First-principles data

Calculations on the reaction MeOH → OMe* + H* (dissociative adsorption) on Ru(0001), with a quarter layer of O in hcp hollows (2×2) (1.01 nm² cell) with r²SCAN+rVV10 (remark: not checked against measurements) yield a reactant adsorption energy (negative if bound) of -1.15 eV, an energy of the product relative to the separated reactants of -0.43 eV and an energy of the product at the best site found, relative to the separated reactants of -1.11 eV.
Calculations on orthorhombic BaNi$_{2}$P$_{4}$ (r2SCAN-relaxed structure, a < b < c) with DFT (PBEsol) yield a ρλ along the a axis at constant λ of 28.3 ×10⁻¹⁶ Ω m², a ρ₀λ product along b (constant mean free path approximation) of 16.4 ×10⁻¹⁶ Ω m², a ρλ along the c axis at constant λ of 23.7 ×10⁻¹⁶ Ω m² and a resistivity × mean free path (constant MFP, based on direction-averaged conductivity) of 21.6 ×10⁻¹⁶ Ω m².
Calculations on polar orthorhombic (Pca21) Hf0.5Zr0.5O2 with Ge on 6.25% of the cation sites ((001) film at -3% biaxial strain, one quasi-random Hf15Zr15Ge2O64 cell, single domain, axis 1 the long one and 3 along the polarization as counted from fluorite) with DFT (PBEsol) (remark: not checked against measurements) yield a stiffness matrix element C44 of 90 GPa, a stiffness matrix element C55 of 95 GPa and a stiffness matrix element C66 of 137 GPa.
Calculations on the Rh$_{Hf}$ defect in m-hafnia (overall spin moment 1 μB when the defect charge is 0, 0 μB when it is -1) with DD-r²SCAN (remark: the host also self-traps holes; such barriers missed their lab check, and real ones can be far lower) yield a non-radiative hole-capture barrier by Marcus theory, starting from charge state -1 of 0.55 eV.
With r²SCAN+rVV10, we obtain for the reaction H2O(g) → OH* + H* (dissociative adsorption) at neighbouring atoms of two dimers in one row (bare Si and bare Si) on otherwise H-covered Si(001)-2×1 (2.36 nm² cell) a d_O-Si (new bond, final state) of 1.66 Å and a d_H-Si (new bond, final state) of 1.49 Å.
With PBE0-D3(BJ)//ωB97X-D3(BJ), we obtain for the gas-phase ion-pair formation e⁻ + GaH3(NCMe) → GaH3⁻ + MeCN⁺ + e⁻ (NCMe: acetonitrile) (remark: not checked against measurements) a thermochemical threshold E$_{th}$(0 K) of 12.03 eV.
With RPBE//rev-vdW-DF2, we obtain for the (113) face of TiSi$_{2}$ (titanium disilicide) (space group #70) (outer planes as cut: Si/Ti/Ti/Si at depths of 0.0/0.2/0.8/1.0 Å, axes: 4.8 × 8.3 × 8.5 Å) (remark: not checked against measurements; the surface reconstructs far from this termination) an electron work function of 4.0 eV. Measurements on TiSi2 (Fddd) find a work function of 4 eV (approximate mid-value of reported values).
Calculations on the reaction O-H* + HfCl4 → O-HfCl3* + HCl at a full inhibitor layer of (dimethylamino)trimethylsilane (bound by SiMe3(NMe2) + H* → SiC3H9* + C2H7N; 2.7 per nm²), less one molecule per cell, on amorphous WO3 with 4.1 OH per nm² (a model of tungsten's native oxide) (1.46 nm² cell) with r²SCAN+rVV10 (remark: not checked against measurements; one patch of a glass that a learned potential made) yield an energy of the separated products relative to the separated reactants of 0.19 eV.
With rev-vdW-DF2//r²SCAN+rVV10, we obtain for the reaction [C8H17O3P]H* + MoCl5 → [C8H17O3P]MoCl4* + HCl at a full inhibitor layer of octylphosphonic acid (bound by OctPO3H2 + NH2* → PC8H18O3* + NH3; 4.3 per nm²), less one molecule per cell, on amorphous Si$_{3}$N$_{4}$, surface groups: 4.3 NH$_{2}$/nm² + 4.3 NH/nm² (lateral cell area: 1.16 nm²) (remark: not checked against measurements; an unconfirmed saddle; its edge-sharing tetrahedra may be unusually reactive; one patch of a glass that a learned potential made; the reference layer relaxed to a lower form; the slab has a lower form) an energy of the transition state with respect to the separated reactants of 0.60 eV and an activation energy from the adsorbed state of 1.06 eV.
With DFT (PBEsol), we obtain for antiperovskite Sc3InC (space group Pm-3m) (r2SCAN structure) (remark: its Fermi surface is small, so slight doping could change this greatly) an average Fermi velocity of 2.02 ×10⁵ m/s.
Calculations on a single He atom on freestanding graphene with a pore formed by removing one C₆ ring and replacing the 6 edge atoms with O with transition-state theory on r²SCAN+rVV10 (remark: not checked against measurements; rough, by a factor of ten or more; no tunnelling) yield a log10(k/s⁻¹) for crossing the permeation barrier, per pore, from the gas at 1 bar and 25 °C of 7.6, a log10 of the pre-exponential factor in s⁻¹ for permeation per pore from the gas at 1 bar and 25 °C of 7.7, a log10(k/s⁻¹) for crossing the permeation barrier, per pore, from the gas at 1 bar and 400 °C of 7.8 and a log10 of the pre-exponential factor in s⁻¹ for permeation per pore from the gas at 1 bar and 400 °C of 7.9.
With scalar-relativistic ωB97M-V, we obtain for the isolated neutral Al–Se diatomic system (lowest-energy state found, classical scattering from the repulsive branch, as a function of c.m. collision energy) (remark: not checked against measurements; the basis may hold a barely bound electron too tightly) a σ$_{MT}$(E = 1000 eV) of 0.952 Å² and a σ$_{MT}$(E = 3000 eV) of 0.436 Å².
Calculations on the Se$_{P}$ defect in cubic indium(III) phosphide (space group #216) (defects of charge +1 at 1 × 10²⁰ cm⁻³, no scattering by free electrons or holes) with HSE06 (partly with r²SCAN force constants) + T-matrix and Boltzmann transport (remark: the same calculation in r2SCAN missed its lab check on dopants that give free carriers; the defect's scattering is probably a little low) yield a LTC at room temperature with the defect modelled solely by changes in interatomic force constants of 46.1 W/m·K.
With LDA on PBEsol geometries, we obtain for a-Al$_{3}$Ir (quenched from the melt) (remark: a learned potential made the glass) a DOS at E$_{F}$ of 0.28 states/(eV atom) and an energy above the P63/mmc crystal of 0.158 eV/atom.
With r2SCAN meta-GGA, we obtain for an O atom (bonded to 3 In and 1 Zn; 3.30 Å from the defect) at an O vacancy (charge 0; the missing O was bonded to 1 In and 2 Zn; nearest metals In at 1.2 Å, Zn at 2.3 Å, Zn at 2.4 Å, In at 3.0 Å and Zn at 3.1 Å) in amorphous In-Ga-Zn-O (In:Ga:Zn = 2:1:3) (remark: not checked against measurements; a learned potential made the glass; includes a lasting rearrangement of the glass; with the core hole its sign may differ) an initial-state O 1s binding energy relative to the average for oxygen in the defect-free film of -0.24 eV and an initial-state O 1s core-level shift (CLS) from the same atom's binding energy in the pristine structure of 0.35 eV.
With ωB97X-D3(BJ), we obtain for the gas-phase abstraction Cu(iPr-amd) + Cl → Cu(CH3CH(CH2)NC(CH3)NCH(CH3)CH3) + HCl (iPr-amd: N,N'-diisopropylacetamidinate) a q$_{Hirshfeld}$(Cu) in product 1 of 0.43 e, a length of the new chlorine–hydrogen bond in the second reaction product of 1.28 Å, a MBO of the newly formed Cl–H bond in product 2 of 0.99 and a charge on the chlorine centre in the second product by Hirshfeld partitioning of -0.13 e.